Simulation summary

## ZrAsP in No. 62
DFT (LDA) results
net magnetic moment μ: 0.00 μB/atom

## WPt2 in Immm, (101) surface
learned potential, on a structure that it relaxed and DFT didn't results
adsorption energy of atomic nitrogen with the structure optimized and evaluated by a machine-learning potential: -0.08 eV
adsorption energy of atomic oxygen with the structure optimized and evaluated by a machine-learning potential: -0.52 eV
adsorption energy of N relative to that of O from a machine-learned potential (structures relaxed with the same potential): 0.44 eV

## TiN-gated GaN with a 9-monolayer nitride barrier (layer sequence 7×Al, 2×Ga) and In in channel monolayer 2 at strain ε = −2.4%
LDA results
remark: planes in order from the GaN
sheet carrier density n_s: 10.9 10¹²/cm²
mean height of the potential barrier: 2.07 eV
smallest out-of-plane buckling of a nitride atomic layer: 0.59 angstrom
2DEG depth: 3.51 angstrom
subband splitting ΔE: 1.07 eV

## Rb2BeO2 in P21/c
DFT-r2SCAN results
theoretical band gap: 3.15 eV